Task: estimate the PBEsol on rescaled r²SCAN geometries result for the oxygen interstitial in VSi2 (No. 180) (another low-energy site, O with 2 Si and 2 V neighbors, 1.66 Å from the nearest ideal Si lattice position) (remark: not checked against measurements).
Answer: E − E_ref (no ZPE, ref. = most stable site in r2SCAN, with O adjacent to 2 Si + 2 V) 0.01 eV